- Ba3Ge2B6O16 in P-1, No. 2: r2SCAN meta-GGA ΔHf -2.7 eV per atom
- RbInTe2 in I4/mcm: r²SCAN+rVV10 ΔHf -0.9 eV per atom
- PtTe5 in P2/m, No. 10: r²SCAN+rVV10 ΔHf -0.2 eV per atom
- CdGa4As4S in R3m: HSE06 hybrid DFT ΔHf -0.5 eV per atom
- Sc2Pd3Ga in P-3m1, No. 164: r2SCAN meta-GGA ΔHf -0.9 eV per atom
- ScTiN2 in I41/amd: r2SCAN meta-GGA ΔHf -2.0 eV per atom
- Nb3O in R-3c, No. 167: r²SCANh ΔHf -1.0 eV per atom
- TbBiSe3 in R3m, No. 160: r2SCAN meta-GGA ΔHf -1.3 eV per atom
- Sr2PtAs2 in C2/m, No. 12: r2SCAN meta-GGA ΔHf -1.2 eV per atom
- Nb6MoRu in I4/mmm: r²SCAN+rVV10 ΔHf -0.2 eV per atom
- CaVO2 in R-3m, No. 166: r²SCAN+U ΔHf -2.7 eV per atom
- TlLa4Se3 in I4/mmm, No. 139: r2SCAN meta-GGA ΔHf -1.8 eV per atom
- TmTa2N4 in Cmcm, No. 63: r2SCAN meta-GGA ΔHf -1.6 eV per atom
- SrCu5P3 in Cmcm, No. 63: r2SCAN meta-GGA ΔHf -0.4 eV per atom
- Ce2NiRu3Si4 in P-4m2, No. 115: r2SCAN meta-GGA ΔHf -0.9 eV per atom
- cubic cadmium fluoride: rev-vdW-DF2 ΔHf -2.3 eV per atom [lab value: formation enthalpy = -690 kJ/mol (298 K)]